Ge [Fd-3m], interstitial F at the 90° Shockley partial, Burgers vector 1/6⟨112⟩, line along ⟨110⟩, glide plane (111), core structure: glide set, with the double-period reconstruction, one defect per 16.1 Å of line by HSE06 on r²SCAN geometries (remark: not checked against measurements; an electronic state is unsure) → thermodynamically stable defect charge state at the core, midgap Fermi level -1 e, equilibrium charge state q in the bulk for EF = E_VBM + Eg/2 -1 e, charge transition level ε(+1/-1) at the dislocation core, relative to the bulk VBM 0.24 eV, bulk defect level (+1/-1) above Ev 0.14 eV
an extra Li atom in amorphous La2Si2O7, Fermi level at mid-gap by PBEsol on r²SCAN geometries (remark: not checked against measurements; a learned potential made the glass) → thermodynamically stable charge state 1 e
ruthenium interstitial in amorphous Hf₂Si₂O₅N₂, Fermi level in the centre of the gap by DD-PBE0 on r²SCAN geometries (remark: not checked against measurements; a learned potential made the glass) → thermodynamically stable charge state 1 e
SiC [P63mc], N on C's site at the Si core of the basal 90° Shockley partial, 4H polytype, Burgers vector 1/3⟨1-100⟩, line along ⟨11-20⟩, glide plane (0001), core structure: glide set, with the double-period reconstruction, one defect per 12.3 Å of line by HSE06 on r²SCAN geometries (remark: not checked against measurements) → thermodynamically stable defect charge state at the core, midgap Fermi level 1 e, equilibrium charge state q in the bulk for EF = E_VBM + Eg/2 1 e, charge transition level ε(+1/-1) at the dislocation core, relative to the bulk VBM 2.85 eV